[rev-vdW-DF2] Ru(EtCp)2 adsorbed on Ru(10-15) precovered with 11.8 H per nm², 1.69 nm² cell (remark: an adsorbate's ring lies on the surface, and has nearly left its metal; an adsorbed state may be short-lived): shortest bond from adsorbate Ru to surface Ru = 2.71 angstrom, d_min(C–Ru), adsorbate C to surface Ru = 2.17 angstrom, d_min(H–Ru), adsorbate H to surface Ru = 2.00 angstrom, longest carbon-carbon bond length in the adsorbate = 1.54 angstrom, maximum Ru-C bond length within the adsorbate = 2.41 angstrom